First-principles data

tolbachite (CuCl2), freestanding sheet, 2L | r²SCAN+D3(BJ) | largest on-site spin moment 0.551 Bohr magnetons
rhombohedral MgB (R-3m) | r2SCAN | average volume per atom 12.6 Å3/atom
orthorhombic Si3GeC4 (Amm2) | HSE06 | average volume per atom 11.1 Å3/atom
Cr3Si-type Ta3Pt | PBEsol (remark: doubtful: the average over energy may be far from the value at the Fermi level itself, and can even change the other way) | density of states N(E) averaged over approximately E_F ± 0.4 eV 0.979 states/eV per atom
triclinic MgZn3Bi2Sb2N8 (P1) | B3LYP (remark: doubtful: it includes the strain energy of another functional's geometry) | mixing energy relative to Mg2BiSbN4 and Zn2BiSbN4 in the Pmn21 structure -0.481 meV atom⁻¹
cubic NbVMo2 (Fm-3m), neutral vanadium-on-Nb antisite, 32 atoms per supercell, pure elements as reference | HSE06 (remark: doubtful: it includes the strain energy of another functional's geometry) | energy of formation 0.07 eV
monoclinic Mg3Zn4O7 (C2/m), neutral Mg-on-Zn antisite (Mg_Zn) (site 1 of 2), 42 atoms/cell | r2SCAN | average outward displacement of the defect's nearest neighbors -0.022 angstrom | max. displacement of host atoms 0.025 angstrom
Zr3RhPd2Al3 (P-62m), (10-10) surface, 18.5 Å film | r²SCAN+rVV10 | density of states N(E) averaged over approximately E_F ± 0.2 eV 0.655 states/eV per atom
orthorhombic Y4CoCu3 (Pmm2), Pd replacing Cu (Pd_Cu) (site 3 of 3), 1 in every 12 substituted | r²SCAN+rVV10 | density of states N(E) averaged over approximately E_F ± 0.4 eV 0.787 states/eV per atom
trigonal Ti6In2N (P-3m1), neutral O interstitial (O_i), 27 atoms per supercell, pure elements as reference | HSE06 (remark: doubtful: it includes the strain energy of another functional's geometry) | energy of formation -3.56 eV
Li2SnF6 (P42/mnm), (001) surface, 4.6 Å film | r2SCAN | calculated minimum direct band gap 6.676 eV
Ca4LaSe5 (I4/mmm) | SOGGA (remark: doubtful: it includes the strain energy of another functional's geometry) | E_form -1.96 eV per atom
Rh6Al6SiGe2 (R-3) | PBEsol | bulk elastic modulus 173 GPa
rhombohedral SnAsSe3 (R3m), freestanding sheet, 2L | r2SCAN | density of states N(E) averaged over approximately E_F ± 0.2 eV 0.489 states/eV per atom
chalcopyrite AgGaTe2, Au replacing Ag (Au_Ag), 1 in every 8 substituted | HSE06 (remark: doubtful: it includes the strain energy of another functional's geometry) | ΔE_sub 0.33 eV
orthorhombic BaZnSn2 (Cmcm), (001)-oriented surface, film thickness 4.7 Å | r²SCAN+SOC (remark: doubtful: it includes the strain energy of another functional's geometry) | E_surf 0.61 J m⁻²
tetragonal Fe2Pt2Ni3 (I4/mmm) | PBEsol | cell length a 2.631 angstrom | unit-cell edge length c 24.64 angstrom | theoretical density 13.20 g/cm3 | mean nearest-neighbour (NN) spacing 2.523 angstrom | min. internuclear distance 2.425 angstrom
triclinic Hf2ZnSi (P-1), Pb replacing Si (Pb_Si), 1 in every 8 substituted | r2SCAN | density of states N(E) averaged over approximately E_F ± 0.4 eV 0.510 states/eV per atom
Au4InSb3 (Cm) | PBEsol (remark: doubtful: the cell and its end members may not have kept one structure) | mixing energy relative to AuSb and AuIn in the P21/m structure 7.284 meV atom⁻¹
tetragonal Cu2MnSiS4 (I-42m) | SevenNet-0 (machine-learned potential) | average volume per atom 18.5 Å3/atom
orthorhombic CoPd2Ni5 (Immm), (001)-oriented surface, film thickness 15.0 Å | BEEF-vdW (remark: doubtful: it includes the strain energy of another functional's geometry) | E_surf 1.89 J m⁻²
orthorhombic La3Bi7 (Cmmm), (010)-oriented surface, film thickness 13.1 Å | LDA | density of states N(E) averaged over approximately E_F ± 0.2 eV 0.536 states/eV per atom
monoclinic Ti8AlSb2 (C2/m) | HISS | calculated band-gap energy 0.00 eV
monoclinic CaFeSbO5 (C2/c), Cd replacing Fe (Cd_Fe), 1 in every 4 substituted | optB88-vdW | total spin magnetic moment of the cell 6 Bohr magnetons | largest on-site spin moment 3.865 Bohr magnetons
orthorhombic SrCaSe3S (Aem2) | r2SCAN | CBM effective mass 0.42 m₀
Ga2Al4N5As (Cm), S substituting for N (site 2 of 5), 1 in 10 | r²SCAN+D3(BJ) | density of states N(E) averaged over approximately E_F ± 0.4 eV 0.117 states/eV per atom
trigonal MgBeSe2 (P3m1), (11-20)-oriented surface, film thickness 9.7 Å | PBE0@PBE | electron affinity 2.17 eV
triclinic La6SnP2Se3 (P-1), S replacing Se (S_Se) (site 1 of 2), 1 in every 9 substituted | HSE06 | density of states N(E) averaged over approximately E_F ± 0.4 eV 0.297 states/eV per atom
tetragonal Ca8Y (I4/mmm) | r2SCAN | average volume per atom 41.8 Å3/atom
tetragonal V3Pd2 (I4/mmm), neutral Pd vacancy (Vac_Pd), 25 atoms/cell | revTPSS | density of states N(E) averaged over approximately E_F ± 0.4 eV 0.942 states/eV per atom
orthorhombic Ta11Nb (Cmmm) | SevenNet-l3i5 (machine-learned potential) | E_form 0.00 eV per atom
monoclinic MoGaO3 (C2/c), (001)-oriented surface, film thickness 7.8 Å | PBEsol (remark: not the ground state) | largest on-site spin moment 1.634 Bohr magnetons